{"compound": "In5Al2N7", "space_group": "C2", "system": "neutral In monovacancy (VIn) (site 1 of 3), 28-atom supercell, referenced to the pure elements", "method": "SevenNet-0 (machine-learned potential)", "formation energy [eV]": 5.92}